Simulation summary

At the PET-OMat-S (machine-learned potential) level, Nb6AlGa (Pm-3) shows a ΔH_mix relative to Nb3Al (Pm-3n) and Nb3Ga (Pm-3n) of -3.024 meV atom⁻¹.